Calculated properties

Formula & Space group & System & Theory & Result \\
\hline
PbYO & P4/nmm, No. 129 & (1 0 1) face & DFT (r2SCAN) & surface energy per unit area 0.80 J m⁻² \\
Ca8Pd7ThF48 & R-3 & - & hybrid DFT (HSE06) & theoretical bandgap energy 4.45 eV \\
Zr$_6$ON$_2$ & Pnnm, No. 58 & (1 0 3) face & DFT (r2SCAN) & work function 3.16 eV \\
MgNiGe$_3$O$_8$ & R$\bar{3}$m, No. 166 & - & DFT (r2SCAN) & total magnetic moment per atom 0.00 μB per atom \\
K16Mo7O29 & Pm & - & hybrid DFT (HSE06) & theoretical minimum vertical gap between the valence and conduction bands 3.02 eV \\
Mg$_{23}$HgN$_{16}$ & P1, No. 1 & - & r2SCANh & theoretical bandgap energy 2.40 eV \\
CsGaH$_3$ & P$\bar{3}$m1, No. 164 & - & DFT (r2SCAN) & density ρ 3.14 g/cm³; crystal binding energy relative to isolated atoms 2.37 eV atom⁻¹ \\
Tl$_2$CuVSe$_4$ & C2, No. 5 & - & DD-r2SCANH with spin-orbit coupling & theoretical bandgap energy 1.25 eV \\